cleavage of CH$_{3}$CH$_{2}$I* into C$_{2}$H$_{5}$* and I* on the (0001) face of ruthenium predosed with 1.9 chd per square nanometre, 1.59 nm² cell, chd: 1,3-cyclohexadiene by r²SCAN+rVV10//rev-vdW-DF2 (remark: the same calculation in rev-vdW-DF2 missed its lab check on clean surfaces' barriers; the clean surface's cell may differ in width; further bonds break past the saddle) => coverage-induced shift of the transition-state energy from its clean-surface value, both relative to the gas phase 0.41 eV
dissociation of Rh(acac)3* into Rh(acac)2* and acac* on Rh(111) with 23.5 preadsorbed B atoms per nm², 1.57 nm² cell, acac: acetylacetonate by optB88-vdW//rev-vdW-DF2 (remark: the same calculation in rev-vdW-DF2 missed its lab check on clean surfaces' barriers; the layer has a lower arrangement that the search missed; the surface itself rearranges; the search may have missed a lower arrangement of the layer; DFT didn't follow the whole path; it binds differently on the clean surface; the clean surface's value is doubtful) => coverage-induced shift of the transition-state energy from its clean-surface value, both relative to the gas phase 0.82 eV
the reaction (CH3)3CNH2* → CH3C(CH2)(CH3)NH2* + H* on Ir(111) precovered with 2.5 Me-amd per nm², 1.61 nm² cell, Me-amd: N,N'-dimethylacetamidinate by r²SCAN+rVV10//rev-vdW-DF2 (remark: the same calculation in rev-vdW-DF2 missed its lab check on clean surfaces' barriers; the clean surface's cell may differ in width) => coverage-induced shift of the transition-state energy from its clean-surface value, both relative to the gas phase 0.74 eV